Calculated properties

When F⁻(aq) with NH₄⁺(aq) cleaving the Si-Si bond of SiHF-Si on an edge of a ten-atom silicon cluster capped with H modelling a (100) surface (3 further explicit waters, etchant at 1 mol/L, its parts already together, associative path) is calculated with r²SCAN-D4/SMD//B3LYP-D4 (remark: this method missed its lab check; the change with temperature is unreliable; B3LYP-D4 and ωB97M-V disagree, so the saddle may be misplaced), the decadic logarithm of the Eyring–Polanyi rate per bond in s⁻¹ at 80 °C with the pre-formed etchant complex at 1 mol dm⁻³ is 2.5. We ran PBE0-D3(BJ)/SMD//B3LYP-D4 on aqueous-phase Si–N bond breaking by HF in silicon nitride modeled by the Si(NH₂)₂(OH)-NHSiH₃ cluster (4 further explicit waters, etchant at 1 mol/L, associative path) (remark: this method missed its lab check; the change with temperature is unreliable; probably overstates the barrier, as another protonated group would leave first; ωB97M-V's Si-N barriers are far below those from measured etch rates) and found that its log10(k_Eyring/s⁻¹) per bond at 80 °C with 1 mol/L etchant is 5.2. We ran ωB97M-V/C-PCM//B3LYP-D4 on the aqueous cleavage of the In-O bond of In(OH)2(H2O)-OSn(OH)3 (a cluster model of an oxide of In, Ga, Zn or Sn, such as IGZO or ITO) by H2O2 (keeping its O-O bond) (3 further explicit waters, etchant at 1 mol/L, a path on which the metal first binds the new group) (remark: this method missed its lab check; the change with temperature is unreliable; the metal has fewer neighbors than in many solids, so may react far more easily than its film; the metal may hold too few waters; ωB97M-V's barriers on metals are below measured ones; forms with a further bridge, which can be much lower, were left out) and found that its log10(k_Eyring/s⁻¹) per bond at 80 °C with 1 mol/L etchant is 5.3. We ran ωB97M-V/SMD//B3LYP-D4 on the aqueous cleavage of the Hf-O bond of Hf(OH)3-OZr(OH)3 (a cluster model of doped or mixed HfO2) by HF2⁻ (3 further explicit waters, etchant at 1 mol/L, a path on which the metal first binds the new group) (remark: this method missed its lab check; the change with temperature is unreliable; the metal has fewer neighbors than in many solids, so may react far more easily than its film; the metal may hold too few waters; ωB97M-V's barriers on metals are below measured ones; forms with a further bridge, which can be much lower, were left out) and found that its log10(k_Eyring/s⁻¹) per bond at 80 °C with 1 mol/L etchant is 4.7. When Si–Ge bond cleavage in SiH(OH)₂-GeH₃ (SiGe cluster model) by HF₂⁻ and NH₄⁺ in aqueous solution (3 further explicit waters, etchant at 1 mol/L, its parts already together, associative path) is calculated with r²SCAN-D4/SMD//B3LYP-D4 (remark: this method missed its lab check; the change with temperature is unreliable; ωB97M-V's barriers for Ge and SiGe are far above those from measured etch rates), the decadic logarithm of the Eyring–Polanyi rate per bond in s⁻¹ at 80 °C with the pre-formed etchant complex at 1 mol dm⁻³ is 4.4. We ran PBE0-D3(BJ)/SMD//B3LYP-D4 on the aqueous cleavage of the Si-O bond of SiF3-OSi(OH)3 (a cluster model of SiO2) by HF (2 further explicit waters, etchant at 1 mol/L, associative path) (remark: this method missed its lab check; the change with temperature is unreliable) and found that its log10(k_Eyring/s⁻¹) per bond at 80 °C with 1 mol/L etchant is 4.4. We ran r²SCAN-D4/SMD//B3LYP-D4 on splitting of Si(OH)₃–CH₃ (a cluster mimicking low-k organosilica) at the Si–C bond by HF₂⁻ under aqueous conditions (4 further explicit waters, etchant at 1 mol/L, associative path) (remark: this method missed its lab check; the change with temperature is unreliable) and found that its log10(k_Eyring/s⁻¹) per bond at 80 °C with 1 mol/L etchant is -9.3. We ran PBE0-D3(BJ)/SMD//B3LYP-D4 on In–As bond cleavage in In(OH)₂(H₂O)-AsH₂ (InAs cluster model) by acetic acid in aqueous solution (3 further explicit waters, etchant at 1 mol/L, a path on which the metal first binds the new group) (remark: this method missed its lab check; the metal has fewer neighbors than in many solids, so may react far more easily than its film; the metal may hold too few waters; ωB97M-V's barriers on metals are below measured ones) and found that its log10(k_Eyring/s⁻¹) per bond at 25 °C with 1 mol/L etchant is -3.6. When the aqueous reaction SiF₃-N(SiH₃)₂ + HF₂⁻ (Si–N scission, SiN_x cluster model) (no further explicit waters, etchant at 1 mol/L, associative path) is calculated with PBE0-D3(BJ)/SMD//B3LYP-D4 (remark: this method missed its lab check; the change with temperature is unreliable; with so few waters the barrier may be far off; ωB97M-V's Si-N barriers are far below those from measured etch rates), the log10(k_Eyring/s⁻¹) per bond at 80 °C with 1 mol/L etchant is 5.1. We ran ωB97M-V/C-PCM//B3LYP-D4 on neutral aqueous hydrolysis of Si(OH)₂F–OSiH₃ (a cluster mimicking SiO₂) at the Si–O bond (no further explicit waters, etchant at 1 mol/L, associative path) (remark: this method missed its lab check; the change with temperature is unreliable) and found that its log₁₀(k_TST/s⁻¹) per bond (pure H₂O, 80 °C) is -6.6 and its log₁₀(k_TST/s⁻¹) per bond (pure H₂O, 160 °C) is -4.0. When Si-O bond cleavage of the Si(OH)₃-OSi(CH₃)₃ cluster for a silylated oxide or low-k film, via acid hydrolysis by H₃O⁺ in water (3 further explicit waters, etchant at 1 mol/L, associative path) is calculated with LC-ωPBE-D3(BJ)/SMD//B3LYP-D4 (remark: this method missed its lab check; the change with temperature is unreliable; probably too high, as the hydronium must stay beside the bond), the log10(k_Eyring/s⁻¹) per bond at 80 °C with 1 mol/L etchant is -2.3 and the log10(k_Eyring/s⁻¹) per bond at 160 °C with 1 mol/L etchant is -1.5. We ran PBE0-D3(BJ)/SMD//B3LYP-D4 on the aqueous cleavage of the Si-C bond of SiF3-C2H5 (a cluster model of a low-k film, as made or after a plasma) by acid hydrolysis with H3O⁺ (3 further explicit waters, etchant at 1 mol/L, associative path) (remark: this method missed its lab check; the change with temperature is unreliable; probably too high, as the hydronium must stay beside the bond) and found that its log10(k_Eyring/s⁻¹) per bond at 80 °C with 1 mol/L etchant is -14.9 and its log10(k_Eyring/s⁻¹) per bond at 160 °C with 1 mol/L etchant is -11.8. When oxidation by aqueous ClO⁻ of the Ge–Ge bond in germanium modeled as a GeH(GeH₃)₂–GeH₃ cluster (3 further explicit waters, etchant at 1 mol/L, one-step oxidation) is calculated with r²SCAN-D4/SMD//B3LYP-D4 (remark: this method missed its lab check; the change with temperature is unreliable; only the oxidant's O transfer was searched, and its Cl transfer may be much faster; ωB97M-V's barriers for Ge and SiGe are far above those from measured etch rates), the log10(k_Eyring/s⁻¹) per bond at 80 °C with 1 mol/L etchant is -1.6. When the aqueous-phase reaction of H2O with Si(SiH₃)(OH)₂-SiH₃ (Si cluster model) that breaks the Si-Si bond (no further explicit waters, etchant at 1 mol/L, direct path with no adduct) is calculated with ωB97M-V/C-PCM//B3LYP-D4 (remark: this method missed its lab check; the change with temperature is unreliable), the log₁₀(k_TST/s⁻¹) per bond (pure H₂O, 80 °C) is -8.4 and the log₁₀(k_TST/s⁻¹) per bond (pure H₂O, 160 °C) is -5.3. When the aqueous cleavage of the Si-O bond of SiH2(GeH3)-OH (a cluster model of SiGe) by F⁻ (3 further explicit waters, etchant at 1 mol/L, associative path) is calculated with DLPNO-CCSD(T)/CBS//B3LYP-D4 plus ωB97M-V/SMD solvation (remark: this method missed its lab check; the change with temperature is unreliable; rough, as its top isn't a saddle), the log10(k_Eyring/s⁻¹) per bond at 80 °C with 1 mol/L etchant is -1.1. When hydrolysis of In(OH)₂(H₂O)–PH₂ (a cluster mimicking InP) at the In–P bond promoted by NH₃(aq) (3 further explicit waters, etchant at 1 mol/L, hydrolysis) is calculated with ωB97M-V/C-PCM//B3LYP-D4 (remark: this method missed its lab check; the change with temperature is unreliable; the metal has fewer neighbors than in many solids, so may react far more easily than its film; the metal may hold too few waters; ωB97M-V's barriers on metals are below measured ones), the log10(k_Eyring/s⁻¹) per bond at 80 °C with 1 mol/L etchant is -3.4. When aqueous Si-Si bond oxidation by H₂O₂ with added HF in the Si(SiH₃)₃-SiH₃ cluster used to model silicon (3 further explicit waters, etchant at 1 mol/L, its parts already together, multistep oxidation) is calculated with LC-ωPBE-D3(BJ)/SMD//B3LYP-D4 (remark: this method missed its lab check; the change with temperature is unreliable), the decadic logarithm of the Eyring–Polanyi rate per bond in s⁻¹ at 80 °C with the pre-formed etchant complex at 1 mol dm⁻³ is -10.5. We ran PBE0-D3(BJ)/SMD//B3LYP-D4 on neutral aqueous hydrolysis of Sn(OH)–OSnOH (a cluster mimicking SnO) at the Sn–O bond (3 further explicit waters, in pure water, hydrolysis) (remark: this method missed its lab check; the change with temperature is unreliable; rough, as its top isn't a saddle; the metal has fewer neighbors than in many solids, so may react far more easily than its film; the metal may hold too few waters; ωB97M-V's barriers on metals are below measured ones; forms with a further bridge, which can be much lower, were left out) and found that its log₁₀(k_TST/s⁻¹) per bond (pure H₂O, 80 °C) is 9.4 and its log₁₀(k_TST/s⁻¹) per bond (pure H₂O, 160 °C) is 10.2. We ran PBE0-D3(BJ)/SMD//B3LYP-D4 on Si-N bond breaking by H2O (NH₃-assisted, aqueous, Si3N4 cluster model Si(NHSiH₃)(NH₂)₂-NHSiH₃) (3 further explicit waters, etchant at 1 mol/L, associative path) (remark: this method missed its lab check; the change with temperature is unreliable; ωB97M-V's Si-N barriers are far below those from measured etch rates) and found that its log10(k_Eyring/s⁻¹) per bond at 80 °C with 1 mol/L etchant is 2.3. We ran ωB97M-V/SMD//B3LYP-D4 on the aqueous cleavage of the Ti-N bond of Ti(OOH)(OH)2-NHTi(OH)3 (a cluster model of titanium nitride in peroxide) by H2O2 (keeping its O-O bond) (3 further explicit waters, etchant at 1 mol/L, a path on which the metal first binds the new group) (remark: this method missed its lab check; the vibrations don't confirm a saddle; the metal has fewer neighbors than in many solids, so may react far more easily than its film; the metal may hold too few waters; ωB97M-V's barriers on metals are below measured ones; forms with a further bridge, which can be much lower, were left out) and found that its log10(k_Eyring/s⁻¹) per bond at 25 °C with 1 mol/L etchant is 4.1. We ran r²SCAN-D4/SMD//B3LYP-D4 on the aqueous cleavage of the Ge-O bond of GeH2(SiH3)-OH (a cluster model of SiGe) by F⁻ (3 further explicit waters, etchant at 1 mol/L, associative path) (remark: this method missed its lab check; rough, as its top isn't a saddle) and found that its log10(k_Eyring/s⁻¹) per bond at 25 °C with 1 mol/L etchant is -1.4. When Si–O bond cleavage in Si(OH)₂F-OH by F⁻ in aqueous solution (3 further explicit waters, etchant at 1 mol/L, associative path) is calculated with PBE0-D3(BJ)/SMD//B3LYP-D4 (remark: this method missed its lab check; the change with temperature is unreliable), the log10(k_Eyring/s⁻¹) per bond at 80 °C with 1 mol/L etchant is 0.3. When the rupture of the Si–N linkage of Si(NH₂)₂(OH)-N(SiH₃)₂, a molecular model of silicon nitride, by F⁻ together with NH₄⁺ in aqueous medium (3 further explicit waters, etchant at 1 mol/L, its parts already together, associative path) is calculated with LC-ωPBE-D3(BJ)/SMD//B3LYP-D4 (remark: this method missed its lab check; the change with temperature is unreliable; probably overstates the barrier, as another protonated group would leave first; ωB97M-V's Si-N barriers are far below those from measured etch rates), the decadic logarithm of the Eyring–Polanyi rate per bond in s⁻¹ at 80 °C with the pre-formed etchant complex at 1 mol dm⁻³ is 2.4. We ran ωB97M-V/C-PCM//B3LYP-D4 on HO₂⁻-induced Si–O scission in Si(OSiH₃)₂(OH)-OH (a cluster mimicking SiO₂) in aqueous medium via a pathway that preserves the reagent's O–O bond (3 further explicit waters, etchant at 1 mol/L, associative path) (remark: this method missed its lab check; the change with temperature is unreliable) and found that its log10(k_Eyring/s⁻¹) per bond at 80 °C with 1 mol/L etchant is 2.7. When the aqueous Si(SiH₃)₃–F + H2O reaction (Si–F cleavage, cluster model of Si following a halogen etch) (6 further explicit waters, in pure water, associative path) is calculated with PBE0-D3(BJ)/SMD//B3LYP-D4 (remark: this method missed its lab check; rough, as its top isn't a saddle), the log₁₀(k_TST/s⁻¹) per bond (pure H₂O, 25 °C) is 3.2. When the aqueous cleavage of the Si-Si bond of SiF3-SiH2F (a cluster model of silicon) by HF (3 further explicit waters, etchant at 1 mol/L, associative path) is calculated with r²SCAN-D4/SMD//B3LYP-D4 (remark: this method missed its lab check; the change with temperature is unreliable), the log10(k_Eyring/s⁻¹) per bond at 80 °C with 1 mol/L etchant is -1.4. We ran ωB97M-V/C-PCM//B3LYP-D4 on the bond-cleaving attack of HF, accompanied by H₃PO₄, on the Si–N bond of the Si3N4 cluster model Si(OH)F₂-NHSiH₃ in water (3 further explicit waters, etchant at 1 mol/L, its parts already together, associative path) (remark: this method missed its lab check; the change with temperature is unreliable; ωB97M-V's Si-N barriers are far below those from measured etch rates) and found that its decadic logarithm of the Eyring–Polanyi rate per bond in s⁻¹ at 80 °C with the pre-formed etchant complex at 1 mol dm⁻³ is 3.7 and its decadic logarithm of the Eyring–Polanyi rate per bond in s⁻¹ at 160 °C with the pre-formed etchant complex at 1 mol dm⁻³ is 3.5. We ran r²SCAN-D4/SMD//B3LYP-D4 on the aqueous reaction in which HF breaks the Sn-O bond of the Sn(CH₃)(OH)₂-OSn(OH)₂CH₃ cluster (a model for a tin-oxo metal oxide resist) (3 further explicit waters, etchant at 1 mol/L, a path on which the metal first binds the new group) (remark: this method missed its lab check; the change with temperature is unreliable; the metal has fewer neighbors than in many solids, so may react far more easily than its film; the metal may hold too few waters; ωB97M-V's barriers on metals are below measured ones; forms with a further bridge, which can be much lower, were left out) and found that its log10(k_Eyring/s⁻¹) per bond at 80 °C with 1 mol/L etchant is 9.0. We ran r²SCAN-D4/SMD//B3LYP-D4 on aqueous hydrolytic cleavage of the Si–Si bond of SiF₃–SiF₃ by water, a molecular cluster model of silicon (3 further explicit waters, in pure water, associative path) (remark: this method missed its lab check; the change with temperature is unreliable) and found that its log₁₀(k_TST/s⁻¹) per bond (pure H₂O, 80 °C) is 3.9 and its log₁₀(k_TST/s⁻¹) per bond (pure H₂O, 160 °C) is 5.6. When the aqueous oxidation of the Si-Si bond of Si(OH)3-Si(OH)3 (a cluster model of silicon) by HO2⁻ (3 further explicit waters, etchant at 1 mol/L, multistep oxidation) is calculated with r²SCAN-D4/SMD//B3LYP-D4 (remark: this method missed its lab check; the change with temperature is unreliable), the log10(k_Eyring/s⁻¹) per bond at 80 °C with 1 mol/L etchant is 9.4. When Si–N bond scission by N(CH₃)₄⁺/OH⁻ in water for the Si(NHSiH₃)F₂-NHSiH₃ cluster model of silicon nitride (3 further explicit waters, etchant at 1 mol/L, its parts already together, associative path) is calculated with PBE0-D3(BJ)/SMD//B3LYP-D4 (remark: this method missed its lab check; the change with temperature is unreliable; ωB97M-V's Si-N barriers are far below those from measured etch rates), the decadic logarithm of the Eyring–Polanyi rate per bond in s⁻¹ at 80 °C with the pre-formed etchant complex at 1 mol dm⁻³ is 6.3. When Ge–Se bond cleavage in GeH₂(OH)-SeGeH₃ (a cluster model of GeSe) by HCl in aqueous solution (3 further explicit waters, etchant at 1 mol/L, its parts already together, associative path) is calculated with PBE0-D3(BJ)/SMD//B3LYP-D4 (remark: this method missed its lab check; the change with temperature is unreliable), the decadic logarithm of the Eyring–Polanyi rate per bond in s⁻¹ at 80 °C with the pre-formed etchant complex at 1 mol dm⁻³ is 3.2.